First-principles data

| crystal | system | method | remark | transition level above valence band of GaAs (0/-2) [eV] |
|---|---|---|---|---|
| substitutional Ga on the As site near the interface of HfO₂ on GaAs(110) | depth 3.1 Å into GaAs from interface 1 (top GaAs(110)/HfO₂ interface), bonded to 4 Ga | HISS | one site in one model; the same calculation in HSE06 missed its lab check | 0.90 |